Formula	Case	Method	Mean electron mass [m_e]
sinoite (Si2N2O)	ε_[100] = -2.4%, uniaxial	PBEsol	0.64